Computed values

SnPbGe₃Si₃ (No. 6) was studied in SevenNet-0 (machine-learned potential), where its volume equals 26 Å³/atom.

SrGa2Se4 (I422) was studied in DFT-r2SCAN, where its mean electronic relative permittivity equals 5.752, its long-wavelength refractive index (mean over directions) equals 2.398 and its birefringence (extraordinary less ordinary index) equals 0.314.